Formula  System  Method  Remark  Result
amorphous 2:2:1 indium-gallium-zinc oxide  O atom (bonded to 1 In, 1 Ga and 2 Zn at 1.85 to 2.21 Å), defect-free, melt-quenched sample 3  HSE06 on r2SCAN geometries  such values missed their lab check; a learned potential made the glass  C_Q (e²qQ/h) of ¹⁷O -2.11 MHz
amorphous 3:1:1 indium-gallium-zinc oxide  O atom (bonded to 3 In and 1 Ga at 1.95 to 2.25 Å), defect-free, melt-quenched sample 4  LAK on r2SCAN geometries  such values missed their lab check; a learned potential made the glass  C_Q (e²qQ/h) of ¹⁷O 2.40 MHz
amorphous 2:3:1 indium-gallium-zinc oxide  O atom (bonded to 3 Ga; 2.53 Å from the defect) at an O vacancy holding one H (charge -1; as H on metal; the missing O was bonded to 1 In and 2 Ga; nearest metals Ga at 1.6 Å, Ga at 2.2 Å, In at 2.5 Å, Ga at 2.7 Å and Ga at 3.5 Å)  LAK on r2SCAN geometries  such values missed their lab check; a learned potential made the glass; it may ionize in a larger cell; metals trap two of the electrons, and in HSE06 such forms are almost never as stable as charge +1  C_Q (e²qQ/h) of ¹⁷O 4.19 MHz
non-crystalline Ga-Zn oxide of metal composition Ga:Zn = 1:2  O atom (bonded to 2 Ga and 1 Zn; 3.54 Å from the defect) at an O vacancy (charge +2; the missing O was bonded to 1 Ga and 2 Zn; nearest metals Zn at 2.1 Å, Ga at 2.5 Å, Zn at 2.5 Å, Ga at 2.6 Å and Ga at 3.7 Å)  LAK on r2SCAN geometries  such values missed their lab check; a learned potential made the glass  C_Q (e²qQ/h) of ¹⁷O 4.54 MHz
a-InGaZnO₄ at a low density of 5.53 g/cm³  O atom (bonded to 2 In and 1 Ga; 3.12 Å from the defect) at an O vacancy (charge +2; the missing O was bonded to 1 In, 1 Ga and 1 Zn; nearest metals Ga at 2.0 Å, Zn at 2.1 Å, In at 2.3 Å, Ga at 2.6 Å and Ga at 3.3 Å)  r2SCAN  such values missed their lab check; a learned potential made the glass; includes a lasting rearrangement of the glass  C_Q (e²qQ/h) of ¹⁷O 5.38 MHz; asymmetry parameter η of the electric field gradient tensor 0.57
amorphous 1:1:2 indium-gallium-zinc oxide  O atom (bonded to 1 In, 1 Ga and 2 Zn; 2.55 Å from the defect) at an O vacancy (charge 0; the missing O was bonded to 1 In, 1 Ga and 2 Zn; nearest metals Zn at 1.6 Å, Zn at 1.7 Å, In at 2.1 Å, Ga at 2.9 Å and Ga at 3.7 Å)  r2SCAN  such values missed their lab check; a learned potential made the glass; includes a lasting rearrangement of the glass; the sign means little, as η is near 1  C_Q (e²qQ/h) of ¹⁷O 2.23 MHz; asymmetry parameter η of the electric field gradient tensor 0.97
In₂O₃ in the amorphous state  O atom (bonded to 4 In at 2.05 to 2.28 Å), defect-free, melt-quenched sample 2  r2SCAN with semicore states  such values missed their lab check; a learned potential made the glass  C_Q (e²qQ/h) of ¹⁷O -2.22 MHz
non-crystalline In-Ga oxide of metal composition In:Ga = 1:2  O atom (bonded to 1 In and 3 Ga; 3.86 Å from the defect) at an O vacancy holding two H (charge +2; as one H on metal and a hydroxyl; the missing O was bonded to 1 In and 2 Ga; nearest metals Ga at 1.8 Å, In at 2.1 Å, Ga at 2.2 Å, In at 3.3 Å and Ga at 3.6 Å)  r2SCAN  such values missed their lab check; a learned potential made the glass; the structure isn't a minimum in HSE06  C_Q (e²qQ/h) of ¹⁷O 4.41 MHz; asymmetry parameter η of the electric field gradient tensor 0.46
non-crystalline In-Zn oxide of metal composition In:Zn = 1:3  O atom (bonded to 1 In and 3 Zn; 3.86 Å from the defect) at interstitial H (charge +1; as a hydroxyl; nearest metals Zn at 2.5 Å, Zn at 2.5 Å, Zn at 2.5 Å, Zn at 2.6 Å and Zn at 2.7 Å)  HSE06 on r2SCAN geometries  such values missed their lab check; a learned potential made the glass  C_Q (e²qQ/h) of ¹⁷O -1.60 MHz
amorphous In-Zn oxide (In:Zn = 2:1)  O atom (bonded to 2 In and 2 Zn at 1.95 to 2.21 Å), defect-free, quenched sample 1  r2SCAN with semicore states  such values missed their lab check; a learned potential made the glass; the sign means little, as η is near 1  C_Q (e²qQ/h) of ¹⁷O 1.33 MHz
amorphous In-Ga-Zn oxide (In:Ga:Zn = 1:2:1)  O atom (bonded to 1 In and 2 Ga; 3.13 Å from the defect) at an O vacancy holding one H (charge +1; as H on metal; the missing O was bonded to 3 In and 1 Ga; nearest metals In at 1.9 Å, In at 2.5 Å, In at 2.6 Å, Ga at 2.7 Å and Zn at 3.0 Å)  HSE06 on r2SCAN geometries  such values missed their lab check; a learned potential made the glass; includes a lasting rearrangement of the glass  C_Q (e²qQ/h) of ¹⁷O 5.51 MHz
non-crystalline In-Ga oxide of metal composition In:Ga = 2:1  O atom (bonded to 2 In and 1 Ga; to 3 In and 1 Ga without the defect; 1.49 Å from the defect) at interstitial H (charge -1; as a hydroxyl; nearest metals Ga at 2.4 Å, In at 2.5 Å, Ga at 2.6 Å, In at 2.6 Å and In at 2.7 Å)  HSE06 on r2SCAN geometries  such values missed their lab check; a learned potential made the glass; metals trap two of the electrons, and in HSE06 such forms are almost never as stable as charge +1  C_Q (e²qQ/h) of ¹⁷O 3.33 MHz
amorphous In-Ga-Zn oxide (In:Ga:Zn = 1:3:6)  O atom (bonded to 1 Ga and 3 Zn; 2.88 Å from the defect) at an O vacancy holding one H (charge +1; as H on metal; the missing O was bonded to 1 Ga and 3 Zn; nearest metals Zn at 1.8 Å, Zn at 1.9 Å, Zn at 2.3 Å, Ga at 2.8 Å and Zn at 3.3 Å)  LAK on r2SCAN geometries  such values missed their lab check; a learned potential made the glass  C_Q (e²qQ/h) of ¹⁷O 2.98 MHz
amorphous In-Ga-Zn oxide (In:Ga:Zn = 5:1:3)  O atom (bonded to 2 In, 1 Ga and 1 Zn; 2.54 Å from the defect) at interstitial H (charge -1; as a hydroxyl; nearest metals In at 2.4 Å, In at 2.6 Å, In at 2.6 Å, Ga at 2.7 Å and In at 3.0 Å)  LAK on r2SCAN geometries  such values missed their lab check; a learned potential made the glass; the structure isn't a minimum in HSE06; it may ionize in a larger cell; metals trap two of the electrons, and in HSE06 such forms are almost never as stable as charge +1  C_Q (e²qQ/h) of ¹⁷O -3.02 MHz
non-crystalline Ga-Zn oxide of metal composition Ga:Zn = 1:1  O atom (bonded to 2 Ga and 1 Zn; 3.30 Å from the defect) at an O vacancy holding two H (charge 0; as two H on metals; the missing O was bonded to 2 Ga and 1 Zn; nearest metals Ga at 1.8 Å, Zn at 1.9 Å, Ga at 2.2 Å, Zn at 3.2 Å and Ga at 3.2 Å)  HSE06 on r2SCAN geometries  such values missed their lab check; a learned potential made the glass  C_Q (e²qQ/h) of ¹⁷O 5.44 MHz
non-crystalline In-Ga oxide of metal composition In:Ga = 1:1  O atom (bonded to 2 In and 1 Ga; 3.31 Å from the defect) at an O vacancy (charge +2; the missing O was bonded to 1 In and 2 Ga; nearest metals Ga at 1.7 Å, Ga at 1.8 Å, In at 2.1 Å, Ga at 3.0 Å and Ga at 3.2 Å)  r2SCAN  such values missed their lab check; a learned potential made the glass  C_Q (e²qQ/h) of ¹⁷O 5.46 MHz; asymmetry parameter η of the electric field gradient tensor 0.32